{"formula": "interstitial Co solute atom in organically modified silicate glass (SiCOH) with two methyl groups to every three Si", "case": "q = +1, cell-to-cell mean", "xc": "r²SCAN", "remark": "the glass is a bond-switching model", "Bader charge of Co (at the transition state of migration) [e]": 0.80, "net spin moment (at the transition state of migration) [μB]": 2, "distance from Co to its nearest atom (at the transition state of migration) [Å]": 1.92, "strain energy of the glass (at the transition state of migration) [eV]": 0.62}
{"formula": "beta-Ga2O3", "sg": "C2/m", "case": "Mn on Ga's site, on the Ga site with 6 O neighbours at a mean 2.00 Å, net spin 3 μB at charge +1 and 4 μB at charge 0", "xc": "r²SCAN", "remark": "such energies were too low in their lab check", "vertical photoionization energy (electron release from charge 0) [eV]": 2.30}